At the HSE level, Sr3SnGe2F18 (R32) shows a density of 3.739 g/cm³, a mean distance to the nearest neighbour of 1.927 Å, a lattice constant a of 9.387 Å, a lattice constant c of 15.17 Å, a mean distance from Sn to its 6 nearest neighbours of 1.971 Å and a mean distance from Ge to its 6 nearest neighbours of 1.806 Å.
At the GGA-PBEsol level, tetragonal CeAu4ZnGa (I-4m2) shows a density of 13.90 g/cm³, a mean distance to the nearest neighbour of 2.749 Å, a lattice constant a of 6.924 Å, a lattice constant c of 5.299 Å, a mean distance from Zn to its 10 nearest neighbours of 2.793 Å and a mean distance from Ga to its 10 nearest neighbours of 2.793 Å.
According to r²SCAN, tetragonal TiVS4 (I41md) has a density of 3.402 g/cm³, a mean distance to the nearest neighbour of 2.303 Å, a lattice constant a of 8.184 Å, a lattice constant c of 6.618 Å, a mean distance from Ti to its 6 nearest neighbours of 2.395 Å and a mean distance from V to its 6 nearest neighbours of 2.346 Å.
At the r²SCAN level, monoclinic Cu3Ag6Pd3Sn4 (Cm) shows a density of 10.03 g/cm³, a mean distance to the nearest neighbour of 2.778 Å, a lattice constant a of 9.815 Å, a lattice constant b of 9.307 Å, a lattice constant c of 7.686 Å and a β of the conventional cell of 129.7 °.
According to r²SCAN, orthorhombic WMo2NbC4 (Imm2) has a density of 10.04 g/cm³, a mean distance to the nearest neighbour of 2.184 Å, a lattice constant a of 5.681 Å, a lattice constant b of 5.884 Å, a lattice constant c of 10.23 Å and a mean distance from Nb to its 6 nearest neighbours of 2.253 Å.
According to r²SCAN, orthorhombic CaYAgTe3 (Cmcm) has a density of 5.731 g/cm³, a mean distance to the nearest neighbour of 2.909 Å, a lattice constant a of 4.331 Å, a lattice constant b of 14.50 Å, a lattice constant c of 11.43 Å and a mean distance from Y to its 10 nearest neighbours of 3.319 Å.
According to r²SCAN, triclinic In3Ga3P2SbAs3 (P1) has a density of 5.202 g/cm³, a mean distance to the nearest neighbour of 2.497 Å, a lattice constant a of 5.878 Å, a lattice constant b of 5.929 Å, a lattice constant c of 9.283 Å and a mean distance from Sb to its 4 nearest neighbours of 2.682 Å.
At the HSE level, Sc2Se3 (R-3c) shows a density of 4.473 g/cm³, a mean distance to the nearest neighbour of 2.683 Å, a lattice constant a of 6.752 Å, a lattice constant c of 18.44 Å and a mean distance from Se to its 4 nearest neighbours of 2.706 Å. Experiment gives Sc2Se3 (Sc2S3 type, orthorhombic, Fddd) a density of 4.55 g/cm³ (298 K).
According to r²SCAN, cubic Ga4BiSb3 (P-43m) has a density of 5.982 g/cm³, a mean distance to the nearest neighbour of 2.673 Å, a lattice constant a of 6.187 Å, a mean distance from Sb to its 4 nearest neighbours of 2.666 Å and a mean distance from Bi to its 4 nearest neighbours of 2.717 Å.
At the r²SCAN level, monoclinic Ni2ZnSnPb3 (Cm) shows a density of 10.29 g/cm³, a mean distance to the nearest neighbour of 2.672 Å, a mean distance from Sn to its 4 nearest neighbours of 2.718 Å and a mean distance from Pb to its 4 nearest neighbours of 2.793 Å.
According to r2SCAN+D3(BJ), TiPt3S3Te4Se (Cm) has a density of 7.957 g/cm³, a mean distance to the nearest neighbour of 2.497 Å, a lattice constant a of 23.59 Å, a lattice constant b of 3.744 Å, a lattice constant c of 6.322 Å and a β of the conventional cell of 99.74 °.
At the r²SCAN level, Zr5Ti3Au2Ag2 (Imm2) shows a density of 8.492 g/cm³, a mean distance to the nearest neighbour of 2.930 Å, a lattice constant a of 4.478 Å, a lattice constant b of 4.478 Å, a lattice constant c of 23.59 Å and a mean distance from Zr to its 12 nearest neighbours of 3.056 Å.
At the GGA-PBEsol level, rhombohedral Mn3NiSe6 (R-3) shows a density of 6.564 g/cm³, a mean distance to the nearest neighbour of 2.451 Å, a lattice constant a of 6.071 Å, a lattice constant c of 16.58 Å, a mean distance from Ni to its 6 nearest neighbours of 2.452 Å and a mean distance from Mn to its 6 nearest neighbours of 2.464 Å.
According to r²SCAN, tetragonal Ca4In2Ga2PN3 (I4mm) has a density of 4.320 g/cm³, a mean distance to the nearest neighbour of 2.184 Å, a lattice constant a of 5.335 Å, a lattice constant c of 16.27 Å, a mean distance from N to its nearest neighbour of 1.924 Å and a mean distance from P to its nearest neighbour of 2.408 Å.
According to HSE, orthorhombic Sc2LiAgSe4 (Ima2) has a density of 5.037 g/cm³, a mean distance to the nearest neighbour of 2.614 Å, a lattice constant a of 9.302 Å, a lattice constant b of 9.281 Å, a lattice constant c of 7.951 Å and a mean distance from Ag to its 4 nearest neighbours of 2.655 Å.
At the r²SCAN level, orthorhombic Pt3ZnPbSb (Amm2) shows a density of 13.73 g/cm³, a mean distance to the nearest neighbour of 2.652 Å, a lattice constant a of 5.530 Å, a lattice constant b of 11.98 Å, a lattice constant c of 7.158 Å and a mean distance from Sb to its 6 nearest neighbours of 2.731 Å.
According to r²SCAN, tetragonal In3AgGa4S8 (P4/m) has a density of 4.540 g/cm³, a mean distance to the nearest neighbour of 2.437 Å, a lattice constant a of 7.787 Å, a lattice constant c of 5.957 Å, a mean distance from In to its 6 nearest neighbours of 2.989 Å and a mean distance from Ag to its 6 nearest neighbours of 2.837 Å.
According to r²SCAN, rhombohedral ordered Pd4Ga3Sn0.5Ge0.5 (R3) has a density of 9.885 g/cm³, a mean distance to the nearest neighbour of 2.567 Å, a lattice constant a of 7.012 Å, a lattice constant c of 17.29 Å, a mean distance from Ge to its 13 nearest neighbours of 2.845 Å and a mean distance from Sn to its 13 nearest neighbours of 2.895 Å.
According to r²SCAN, monoclinic ordered Ta0.25Nb0.75W2 (Cm) has a density of 16.19 g/cm³, a mean distance to the nearest neighbour of 2.736 Å, a lattice constant a of 6.409 Å, a lattice constant b of 9.057 Å, a lattice constant c of 7.010 Å and a β of the conventional cell of 103.2 °.
At the HSE level, Cu3AgTiTe4 (I222) shows a density of 6.234 g/cm³, a mean distance to the nearest neighbour of 2.592 Å, a lattice constant a of 6.029 Å, a lattice constant b of 6.289 Å, a lattice constant c of 12.04 Å and a mean distance from Cu to its 4 nearest neighbours of 2.609 Å.
At the HSE level, orthorhombic NaLi2Nb3Rh3In3 (Imm2) shows a density of 8.397 g/cm³, a mean distance to the nearest neighbour of 2.714 Å, a lattice constant a of 4.484 Å, a lattice constant b of 13.45 Å, a lattice constant c of 6.354 Å and a mean distance from Li to its 8 nearest neighbours of 2.730 Å.
At the r²SCAN level, tetragonal TiTa4C4 (I4/m) shows a density of 12.52 g/cm³, a mean distance to the nearest neighbour of 2.099 Å, a lattice constant a of 6.988 Å, a lattice constant c of 4.454 Å and a mean distance from Ta to its 5 nearest neighbours of 2.202 Å.
At the HSE level, monoclinic ordered LaAl0.25In0.75Se2 (Cm) shows a density of 6.200 g/cm³, a mean distance to the nearest neighbour of 2.740 Å, a lattice constant a of 11.96 Å, a lattice constant b of 8.661 Å, a lattice constant c of 10.01 Å and a β of the conventional cell of 126.4 °.
At the r²SCAN level, hexagonal BaGe2 (barium digermanide) (P6/mmm) shows a density of 5.518 g/cm³ and a mean distance to the nearest neighbour of 2.909 Å. In the lab, BaGe2 (orthorhombic BaSi2 type, Pnma) shows a density of 5.14 g/cm³.